DFT results

| Compound | System | Method | Remark | E(+2/+1) − EV, with EV of amorphous ZrO2 [eV] |
|---|---|---|---|---|
| missing O atom near the interface of amorphous ZrO2 with amorphous Al2O3 | z = 3.1 Å into a-ZrO2 (z = 0 at interface 2), bonding neighbors: 2 Zr | HISS | one site in one model; a lower structure may be missing; the same calculation in HSE06 missed its lab check | 4.51 |